Calculations on Mn2Ni in Immm with DFT-r2SCAN yield a mean E$_{vac}$ for a set of vacancies of 1.32 eV.
With DFT-r2SCAN, we obtain for a Zr$_5$MnBa$_{24}$O$_{36}$(01-11) slab in No. 147 an E$_{surf}$ of 0.80 J/m^2.
Calculations on ErSmO$_3$ in No. 62 with r²SCAN+rVV10 yield an E$_{form}$ of -3.86 eV atom⁻¹.
Calculations on TiGeO$_4$ in No. 216 with DFT-r2SCAN yield an E$_{form}$ of -2.45 eV atom⁻¹.
With DFT-r2SCAN, we obtain for a Mo$_8$Sc$_{15}$PrO$_{48}$(100) slab in No. 42 an E$_{surf}$ of 0.88 J/m^2.
With r²SCAN+rVV10, we obtain for AlV4Te8 in F-43m an E$_{form}$ of -0.54 eV atom⁻¹.
With r²SCAN+rVV10, we obtain for Na$_2$Se$_2$O$_7$ in No. 2 an energy of the self-trapped hole level above the valence band maximum of 3.32 eV and a hole self-trapping energy of 0.936 eV.
With DFT-r2SCAN, we obtain for SnPO$_4$F in No. 15 a calculated band gap of 3.88 eV.